Calculated properties

gaseous InMe(Me-amd)⁺, singlet, cation of: (N,N'-dimethylacetamidinato)(methyl)indium
functional: ωB97X-D3(BJ)
stockholder (Hirshfeld) charge on In: 0.86 e
Hirshfeld charge of the methyl ligand: 0.00 e
Hirshfeld charge on the N,N'-dimethylacetamidinato ligand: 0.14 e